Computed values

| Formula | Space group | Case | Functional | Remark | Result |
|---|---|---|---|---|---|
| ordered Ga0.5Al0.5As(11-20) surface | P3m1 | 8.0 Å film | PBE+D4 | doubtful: it includes the strain energy of another functional's geometry | surface formation energy 0.81 J/m^2 |
| RbGaF4 | - | (100) film, about 7 Å thick (on the ordered crystal's own axes), with Br for the outermost F | DFT (LDA) | doubtful | mean nearest-neighbour (NN) spacing 2.071 Å; separation of the outermost nuclei along the surface normal 7.910 Å; distance from a substituted site to the nearest host atom in the film 2.421 Å |
| ordered Sn0.5Ge0.25Si0.25 | Pmm2 | - | DFT-PBE | - | E_form 0.12 eV per atom |
| NiPtCoRu | P4mm | - | DFT-PBEsol | - | a 2.625 Å; cell parameter along the c axis 7.141 Å; density 13.97 g/cm³; mean nearest-neighbour (NN) spacing 2.547 Å; smallest interatomic separation 2.510 Å |
| Mo2Ta2AsP3(010) surface | Cm | 5.0 Å film | DFT-PBEsol | - | mean nearest-neighbour (NN) spacing 2.420 Å; film thickness measured between the outermost atomic centers 3.959 Å; smallest interatomic separation 2.338 Å |
| antimony(III) sulfide | Pnma | two-dimensional crystal, 2 layers | PBE+D3(BJ) | - | CBM depth below vacuum 4.14 eV |
| Al5BN6 | P-62m | - | rVV10 | - | cell volume per atom 12.2 Å³/atom |
| Hf2Ti3MoN6 | Cm | - | PET-OMat-S (machine-learned potential) | - | E_form -1.54 eV per atom |
| Zr2Hf2N3 | R3m | - | DFT-PBE | - | a 3.220 Å; cell parameter along the c axis 31.95 Å; density 10.09 g/cm³; mean nearest-neighbour (NN) spacing 2.264 Å; smallest interatomic separation 2.237 Å |
| SnZrBa2P2Cl2 | - | two-dimensional crystal | DFT-PBE | doubtful: it includes the strain energy of another functional's geometry | ΔE_mix vs. isostructural 2D BaSnPCl and 2D BaZrPCl -75.21 meV atom⁻¹ |
| Al2B2P3N | P3m1 | - | PET-OMat-S (machine-learned potential) | - | Voigt–Reuss–Hill shear modulus 81.08 GPa; VRH Young's modulus 199.1 GPa; elastic constant C11 223.2 GPa; elastic constant C12 45.52 GPa; elastic constant C13 63.13 GPa; elastic constant C33 329.1 GPa |
| Cd3SSe2(001) surface | Immm | 11.8 Å film | PET-MAD-S 1.6 (machine-learned potential) | - | surface formation energy 0.56 J/m^2 |